Within RPBE, diffusion of an interstitial Rh atom along the Σ5[001](310) symmetric tilt GB in RhAl (CsCl structure) (remark: not checked against measurements) is found to have a segregation energy relative to the same defect in bulk RhAl (negative = favourable) of -5.98 eV.